Calculated properties

DFT (r2SCAN) predicts that Zr substituting for Y in elpasolite Rb2NaYF6 (Fm-3m) (substituted fraction x = 1/4) (remark: doubtful) has a relative change in volume per atom of -0.758 %.

DFT (r2SCAN) gives substitutional Cd in hexagonal close-packed zinc metal (substituted fraction x = 1/36) (remark: doubtful: the k-mesh, or the interpolation on it, may be too coarse) a relative change in volume per atom of -2.264 %.

DFT (r2SCAN) gives Ca substituting for Na (4-fold site) in Na2CrO4 (Cmcm) (1 in 12) (remark: doubtful) a relative change in volume per atom of 0.077 %.

DFT (PBE) gives Ag substituting for Si in low quartz (silicon(IV) oxide) (substituted fraction x = 1/9) (remark: doubtful) a relative change in volume per atom of 3.220 %.

DFT (PBE) gives Zr substituting for Ba in cubic double perovskite Ba2NaOsO6 (substituted fraction x = 1/8) a relative change in volume per atom of 2.136 %.

DFT (PBEsol) gives Al substituting for Co (next to 3 Co, 4 Ge, 3 Ru and 1 Si) in Ru2Co5Ge2Si2 (P3m1) (Al doping level: 20%) a relative change in volume per atom of 4.525 %.

DFT (PBE) predicts that S substituting for P (next to 1 Al and 3 In) in In2AlP2As (P3m1) (1 in 8) (remark: doubtful) has a relative change in volume per atom of 1.232 %.

DFT (r2SCAN) gives N substituting for O in HfOTe (P3m1) (N doping level: 25%) (remark: doubtful) a relative change in volume per atom of 2.883 %.

DFT (r2SCAN) gives Ga substituting for Si (site 3 of 4) in SnSi7 (P-4m2) (14.3% Ga) (remark: doubtful) a relative change in volume per atom of 1.986 %.

rev-vdW-DF2 predicts that Sb substituting for Se (next to 3 W) in WSnSe4 (P-6m2) (Sb doping level: 25%) (remark: doubtful) has a relative change in volume per atom of 1.228 %.

DFT (PBE) predicts that C substituting for N (site 1 of 2) in Li4H3ZnN3 (Imm2) (C doping level: 16.7%) (remark: doubtful) has a relative change in volume per atom of 2.108 %.

DFT (PBE) gives N substituting for O in SrCu2O2 (I41/amd) (12.5% N) (remark: doubtful) a relative change in volume per atom of 0.942 %.